Simulation summary

[LAK] Al4GaInN6 (Cm): calculated direct band gap = 3.346 eV
[HSE] dicesium telluride (Fm-3m): calculated direct band gap = 3.360 eV [experiment: Cs2Te (Pnma): band gap 3.3 eV]
[GGA-PBEsol] tungsten(IV) telluride, two-dimensional (2D) nanosheet: calculated direct band gap = 1.202 eV
[RPBE] aluminium arsenide, -0.8% equibiaxial strain in (110): calculated direct band gap = 1.826 eV [experiment: unstrained AlAs (F-43m): smallest direct gap 2.9 eV (300 K)]
[PBE+D3] Ge2N4Si (R3m): calculated direct band gap = 1.873 eV
[GGA-PBE] AlHO2 (Pa-3), relaxed from Pa-3: calculated direct band gap = 5.165 eV
[PBE0@PBE] dialuminum trisulfide (Cc), -3% equibiaxial strain in (001): calculated direct band gap = 4.653 eV [experiment: unstrained Al2S3 (α, P61): band gap 4.1 eV (300 K)]
[HSE] Mg2Zn2S3Se (P3m1), -0.8% biaxial strain in the (0001) plane: calculated direct band gap = 3.056 eV